Computed values

When an N atom (in C2H6N; bonded to 2 C, and to 2 Mo of the surface) of reacted Mo(NtBu)2(NMe2)2 (split into C10H24MoN3 (on Mo) and C2H6N (on Mo)) on bare Mo(110) slab (coverage 0.65 × 10¹⁴ cm⁻²) is calculated with r2SCAN ΔSCF on r2SCAN+rVV10 geometries (remark: its lab check passed, but had no case like this; other products may be lower), the core-level N 1s binding energy (from the Fermi level, calibrated to one measured line) is 398.46 eV.
We ran HSE06 on r2SCAN geometries on an H atom (of a hydroxyl; nearest O at 0.968 and 2.79 Å; its O has Zn at 2.09 Å (which has 4 O), In at 2.32 Å (6 O), In at 2.39 Å (5 O)) at interstitial H (charge +1; as a hydroxyl; nearest metals Zn at 2.6 Å, In at 2.7 Å, In at 2.7 Å, In at 2.9 Å and Zn at 2.9 Å) in non-crystalline In–Ga–Zn oxide with [In]:[Ga]:[Zn] = 5:1:6 (remark: such values missed their lab check, which had only other elements; a learned potential made the glass) and found that its quadrupole coupling C_Q of ²H is 0.306 MHz and its field-gradient asymmetry η is 0.03.
When N_O in amorphous In-Ga-Zn-O (In:Ga:Zn = 1:3:2) (site-averaged (n = 4), defect anion environment 2 Ga + 1 Zn, E$_F$ at the conduction band minimum, reference states ½N$_2$ and ½O$_2$) is calculated with HSE06 (remark: a learned potential made the glass; not checked against measurements, and a related check on crystals missed; a single hole may be bound too weakly), the formation energy (charge 0) is 4.63 eV.
When NbCoSi (Pnma) (r2SCAN structure, axes b < a < c) is calculated with PBEsol + Boltzmann transport with a constant mean free path (remark: the same calculation in r2SCAN missed its lab check; the mean Hall coefficient's sign depends on the scattering that is assumed), the ordinary weak-field Hall coefficient at 295 K (negative if electron-like) (field along a) is -6.63 ×10⁻¹⁰ m³/C, the ordinary weak-field Hall coefficient at 295 K (negative if electron-like) (field along b) is 11.2 ×10⁻¹⁰ m³/C, the ordinary weak-field Hall coefficient at 295 K (negative if electron-like) (field along c) is 13.0 ×10⁻¹⁰ m³/C and the ordinary weak-field Hall coefficient at 295 K (negative if electron-like) (averaged over directions) is 5.86 ×10⁻¹⁰ m³/C.
When 3C-SiC (F-43m) at a substitutional Bi doping level of 7.6×10²⁰/cm³ (1.56% of Si sites) (periodic charge-neutral doping, pristine r2SCAN lattice constants, SOC not included) is calculated with r2SCAN (remark: not checked against measurements), the shift of the valence band edge on doping (aligned at the host's cores) is -0.031 eV, the spectral weight kept by the valence band edge is 98 %, the share of the valence band edge on Bi is 0.6 %, the shift of the conduction band edge on doping (aligned at the host's cores) is -0.021 eV, the spectral weight kept by the conduction band edge is 98 % and the share of the conduction band edge on Bi is 2.8 %.
When rock-salt AlN doped with 33.3 at.% Sc (cation basis) (zero pressure, one Al$_{32}$Sc$_{16}$N$_{48}$ SQS) is calculated with HSE06 on r2SCAN+rVV10 geometries (remark: not checked against measurements), the highest filled level relative to the wurtzite phase's (aligned at the anions) is 1.16 eV and the lowest empty level relative to the wurtzite phase's (aligned at the anions) is -1.12 eV.
When interstitial manganese in wurtzite AlN (P6$_3$mc) (BTE-RTA, T = 300 K, q = +1, n$_{def}$ = 1e20 cm⁻³, carrier-phonon scattering not included) is calculated with r2SCAN + T-matrix and Boltzmann transport (remark: this method missed its lab check on dopants that give free carriers; the defect's scattering is probably a little low), the phonon frequency (below which 50% of the heat is carried) is 3.7 THz and the phonon mean free path (below which 50% of the heat is carried) is 380 nm.
When Pr-doped polar orthorhombic HfO$_2$ (Pca2₁) with Pr on 12.5% of cation sites and charge-compensating vacancies on 3.12% of O sites (cell and ions relaxed to zero stress, single Hf$_{28}$Pr$_4$O$_{62}$ SQS cell, single-domain state, 1 along the long axis, 3 along P measured from the fluorite phase) is calculated with PBEsol (remark: not checked against measurements; the polar phase is strongly distorted), the elastic constant C11 is 298 GPa, the elastic constant C22 is 383 GPa, the elastic constant C33 is 371 GPa, the elastic constant C23 is 134 GPa, the elastic constant C13 is 93 GPa and the elastic constant C12 is 124 GPa.
When gaseous MnBr⁻ (sextet, anion of: manganese monobromide) is calculated with ωB97X-D3(BJ), the Hirshfeld charge on the Mn atom is -0.46 e, the Hirshfeld charge on the Br atom is -0.54 e, the Hirshfeld spin population on the Mn atom is 4.93 and the Hirshfeld spin population on the Br atom is 0.07.
We ran PBEsol on HSE06 geometries on tantalum on a lattice site in Si-I (charge 0, spin 1/2, about D2d symmetry, nucleus: Ta with 4 Si at 2.51 Å, part of the defect and with the most spin) and found that its net spin on the atom (in its Voronoi cell) is 0.554 electrons.
When the dissociation of adsorbed SiCl$_3$N(CH$_3$)$_2$ into adsorbed N(CH$_3$)$_2$ and adsorbed SiCl$_3$ on the Ru/Si-terminated (110) surface of CsCl-type RuSi is calculated with r2SCAN+rVV10//rev-vdW-DF2 (remark: not checked against measurements), the reaction energy (each species adsorbed separately) is -0.45 eV.
We ran CCSD(T)//ωB97X-D3(BJ) on the gas-phase dissociative ionization e⁻ + AlMe2(OEt) → AlMe2⁺ + OEt + 2 e⁻ (remark: not checked against measurements; a structure keeps a stray imaginary mode) and found that its thermochemical threshold energy at 0 K is 11.25 eV.
We ran RPBE on rescaled r2SCAN geometries on a free-standing 0.63 nm thick (110) film of RhAl (Pm$\bar{3}$m) (number of atomic layers N = 3) and found that its density of states at the Fermi level is 0.513 states/(eV atom).
We ran LDA on tetragonal HfO$_2$ (P42/nmc) with Ce on 12.5% of cation sites in a layer-by-layer filling of adjacent cation planes normal to the polar phase's c axis (fully relaxed Hf$_{28}$Ce$_4$O$_{64}$ supercell) (remark: the same calculation in r2SCAN+rVV10 missed its lab check; the tetragonal cell is distorted, and is tetragonal only on average) and found that its mean static permittivity (at fixed strain) is 29.0, its lowest principal static permittivity (at fixed strain) is 25.8, its middle principal static permittivity (at fixed strain) is 30.1 and its highest principal static permittivity (at fixed strain) is 31.0.
We ran HSE06 on r2SCAN geometries on an extra Al atom in OSG (SiCOH) in which one quarter of the bridges are CH$_2$ (q = 0, average of the lowest-energy sites of the cells) (remark: not checked against measurements; the glass is a bond-switching model) and found that its solution energy (against a free Al atom) is -1.20 eV.
When the (40$\bar{4}$1) surface plane of Ru (P6$_3$/mmc) (non-reconstructed, misoriented from (10$\bar{1}$0), terraces capped by a narrowly spaced plane pair, second most energetically favorable edge termination at the PBEsol level, its lowest-coordination site being Ru with 6 nearest neighbors) is calculated with RPBE on rescaled PBEsol geometries (remark: not checked against measurements), the work function is 4.37 eV. In the lab, Ru (hcp, P63/mmc) shows a work function of 4.52 eV (photoelectric).
When gaseous CHCl2Br (name: bromodichloromethane) is calculated with B2GP-PLYP-D3(BJ)//ωB97X-D3(BJ) (remark: not checked against measurements), the adiabatic electron affinity (the anion is in loosely held pieces) is 1.30 eV and the anion vertical detachment energy (the anion is in loosely held pieces) is 3.79 eV.
We ran r2SCAN with a full core hole on an O atom (neighbours Ga at 1.88 Å (which has 5 O), Zn at 2.10 Å (5 O), In at 2.14 Å (5 O), In at 2.35 Å (5 O); 2.62 Å from the defect) at an O vacancy (charge 0; the missing O was bonded to 3 In and 1 Zn; nearest metals Zn at 1.6 Å, In at 2.0 Å, In at 2.3 Å, In at 2.5 Å and Zn at 3.0 Å) in glassy InGaZnO$_4$ (broadening of 1 eV, energy axis shifted so the ZnO peak matches experiment) (remark: such values missed their lab check; a learned potential made the glass) and found that its onset of the O K-edge absorption (where the cross-section reaches 0.25 Mb) is 531.33 eV, its centroid of the O K-edge absorption (over 528 to 548 eV) is 538.61 eV, its peak energy of the O K-edge absorption (1st of 3 peaks) is 534.6 eV, its peak energy of the O K-edge absorption (2nd of 3 peaks) is 540.4 eV and its peak energy of the O K-edge absorption (3rd of 3 peaks) is 545.1 eV.
When the gas-phase dissociation AlH2(NEtMe2) → AlH(NEtMe2) + H is calculated with B2GP-PLYP-D3(BJ)//ωB97X-D3(BJ) (remark: not checked against measurements), the bond dissociation energy at 0 K is 2.48 eV.
We ran DD-RSH-CAM on interstitial silver in 3C-SiC (remark: a lower state may be missing; a further charge may be stable; this method missed its lab check) and found that its highest stable charge is 1 e and its lowest stable charge is 0.00 e.
We ran B2GP-PLYP-D3(BJ)//ωB97X-D3(BJ) on the gas-phase dissociation RuCp(SiH3)(CO)2 → Ru(SiH3)(CO)2 + Cp (remark: not checked against measurements) and found that its bond dissociation energy at 0 K is 5.05 eV.
We ran scalar-relativistic r2SCAN on an isolated pair of neutral Mo and Ru atoms (lowest electronic state found, relative to the separate atoms) (remark: not checked against measurements) and found that its interaction energy (1.3 Å apart) is 35.36 eV, its interaction energy (1.4 Å apart) is 18.80 eV, its interaction energy (1.5 Å apart) is 8.754 eV, its interaction energy (1.6 Å apart) is 2.905 eV, its interaction energy (1.8 Å apart) is -1.942 eV and its interaction energy (2 Å apart) is -2.623 eV.
We ran HSE06 on La-doped monoclinic Hf$_{0.5}$Zr$_{0.5}$O$_2$ (P21/c) with La on 12.5% of cation sites and charge-compensating vacancies on 3.12% of O sites (zero pressure, one Hf$_{14}$Zr$_{14}$La$_4$O$_{62}$ SQS) (remark: not checked against measurements) and found that its theoretical band gap (counting any defect levels) is 5.24 eV.
When Al-site Cl at the [1$\bar{1}$0] symmetric tilt Σ3 (112) grain boundary in CsCl-type RuAl (one solute per 0.87 nm² of boundary area) is calculated with PBEsol (remark: not checked against measurements), the Rice-Wang change in the work of separation per solute atom (negative if embrittling) (solute at its most stable site on either fracture surface) is -2.99 eV.